Simulation summary

A recoiling Sb atom in AlSb (space group F-43m) (bonded to 4 Al, 144-atom cell at 0 K, kicked about 3° off [-1-1-1], 3° from pointing at a bonded neighbour, on a line that passes 0.1 Å from the Al atom 2.7 Å ahead) was studied in r2SCAN molecular dynamics (remark: not checked against measurements; the damage lies in a narrow window, as a stronger kick left none; from the kinematics of one head-on collision with a free atom), where its threshold Xe ion energy for any lasting displacement damage equals 10.4 eV and its minimum incident electron energy to transfer the threshold displacement energy (any surviving defect) equals 411 keV.